Simulation summary

Mg4ZnCdSe6 [P1] by optPBE-vdW -> E<sub>f</sub> -1.11 eV/atom
Y<sub>2</sub>TeSeH<sub>2</sub> [P-6m2, hexagonal] by PBEsol -> E<sub>f</sub> -1.38 eV/atom
MgRb<sub>2</sub>SiS<sub>4</sub> [I-42m, tetragonal] by PBEsol -> E<sub>f</sub> -1.19 eV/atom
PbZn<sub>2</sub>BeTe<sub>4</sub> [P-42m, tetragonal] by LDA -> E<sub>f</sub> -0.17 eV/atom
ZrTiMoN3 [P312] by HSE06 -> E<sub>f</sub> -1.14 eV/atom
ordered RhBiSe<sub>0.25</sub>S<sub>0.75</sub> [R3, rhombohedral] by r²SCAN -> E<sub>f</sub> -0.49 eV/atom
SrNaAs [F-43m, cubic] by RPA@r2SCAN -> E<sub>f</sub> -1.01 eV/atom
AgCu2Sn [I-4m2] by LDA -> E<sub>f</sub> 0.06 eV/atom
Y<sub>2</sub>S [P6<sub>3</sub>mc, hexagonal] by rMS-RPBEl -> E<sub>f</sub> -1.31 eV/atom
KNO<sub>2</sub> [C2, monoclinic] by r²SCAN -> E<sub>f</sub> -0.99 eV/atom [measured: KNO2 (rhombic): formation enthalpy -88.39 kcal/mol (298 K)]
In3Ga2Sb5 [Cm] by PBEsol -> E<sub>f</sub> -0.08 eV/atom
Au<sub>5</sub>Ba [P6/mmm, hexagonal] by RPA@r2SCAN -> E<sub>f</sub> -0.43 eV/atom
InCu<sub>2</sub>Pt [I-4m2, tetragonal] by r2SCAN+SOC -> E<sub>f</sub> -0.23 eV/atom
RuFeRb<sub>2</sub>O<sub>6</sub> [R3m, rhombohedral] by r²SCAN -> E<sub>f</sub> -1.35 eV/atom
ordered Rb<sub>0.4</sub>Li<sub>0.6</sub>I [C2/m, monoclinic] by LDA (remark: doubtful: it includes the strain energy of another functional's geometry) -> E<sub>f</sub> -1.62 eV/atom
TaScO<sub>4</sub> [C2/m, monoclinic] by r2SCAN+D3(BJ) (remark: doubtful: it includes the strain energy of another functional's geometry) -> E<sub>f</sub> -3.47 eV/atom
Al<sub>5</sub>N<sub>4</sub> [R-3m, rhombohedral] by r2SCAN+D3(BJ)-ATM -> E<sub>f</sub> -1.21 eV/atom
K3NaSe2 [P-4m2] by HSE06 -> E<sub>f</sub> -1.16 eV/atom
BaCo2O6 [P-31m] by HSE06 -> E<sub>f</sub> -1.10 eV/atom
SbFeO<sub>3</sub> [Pm, monoclinic] by RPA@r2SCAN (remark: not the ground state) -> E<sub>f</sub> -1.43 eV/atom
ordered CdIn<sub>0.5</sub>Al<sub>1.5</sub>O<sub>4</sub> [R-3m, rhombohedral] by r²SCAN -> E<sub>f</sub> -2.43 eV/atom
SnBa<sub>3</sub>O [Imma, orthorhombic] by r2SCAN+rVV10 -> E<sub>f</sub> -1.68 eV/atom
Cu3Si [P4/mmm] by PBEsol -> E<sub>f</sub> -0.10 eV/atom [measured: Cu3Si (phase not stated): formation enthalpy -13.6 kJ/mol]
Ru<sub>2</sub>MnTi [P4/mmm, tetragonal] by r2SCAN-L (remark: doubtful: it includes the strain energy of another functional's geometry) -> E<sub>f</sub> -0.45 eV/atom
AlCuCoNb [F-43m, cubic] by r²SCAN -> E<sub>f</sub> -0.27 eV/atom
Pd6GeSi2 [P-6] by rSCAN -> E<sub>f</sub> -0.64 eV/atom
Cs<sub>2</sub>SCl<sub>4</sub>Br<sub>2</sub> [I4/mmm, tetragonal] by HSE06 -> E<sub>f</sub> -1.00 eV/atom
ordered BaZnSi<sub>0.5</sub>Ge<sub>0.5</sub> [P-6m2, hexagonal] by PBEsol+D3 -> E<sub>f</sub> -0.43 eV/atom
ordered Cd<sub>0.25</sub>Hg<sub>0.25</sub>Zn<sub>0.5</sub>Te [I-4, tetragonal] by PET-OMat-S (machine-learned potential) -> E<sub>f</sub> -0.39 eV/atom
Co<sub>4</sub>RhNb [F-43m, cubic] by RPA@PBEsol (remark: doubtful: it includes the strain energy of another functional's geometry) -> E<sub>f</sub> -0.14 eV/atom
ZnAg<sub>2</sub>GeS<sub>4</sub> [I-42m, tetragonal] by LDA -> E<sub>f</sub> -0.46 eV/atom [measured: ZnAg2GeS4 (phase not stated): formation enthalpy -448.9 kJ/mol (298.15 K, from equilibrium with GeS, Ge and ZnS, extrapolated from about 500 K, EMF of galvanic cells)]
ordered BeCdSe<sub>0.5</sub>Te<sub>1.5</sub> [Amm2, orthorhombic] by MS-B86bl -> E<sub>f</sub> -0.42 eV/atom